Computed values

Within DFT-LDA, ScHfTi2O4 (space group P2/m) is found to have a density of states within about 0.2 eV of the Fermi level of 0.537 states/eV per atom.
Ag2BGaTe4 (space group I-4, #82) was studied in PET-OMAD-S+D3(BJ) (machine-learned potential), where its bulk modulus equals 61 GPa.
AgAu4Hf (space group C2/m, #12) was studied in HSE06 hybrid DFT (remark: doubtful: it includes the strain energy of another functional's geometry), where its energy of formation equals -0.28 eV/atom.
Within PET-OMat-S (machine-learned potential), CaSb4Sr (space group P-1, #2) is found to have an energy of formation of -0.62 eV/atom.